Computed values

NiS (P213) by r2SCAN, Reuss's bound at 300 K => Reuss bulk modulus at 300 K by r2SCAN 77.2 GPa [experiment: NiS (NiAs type, P63/mmc): bulk modulus 156 GPa (diamond-anvil powder XRD)]
Hf2Ni (I4/mcm) by r2SCAN, Reuss's bound at 300 K => Reuss bulk modulus at 300 K by r2SCAN 131.3 GPa
inverse Heusler Fe2CoGa by r2SCAN, Reuss's bound at 300 K => Reuss bulk modulus at 300 K by r2SCAN 158.1 GPa
MgNi2Sb (Fm-3m) by r2SCAN, Reuss's bound at 300 K => Reuss bulk modulus at 300 K by r2SCAN 115.2 GPa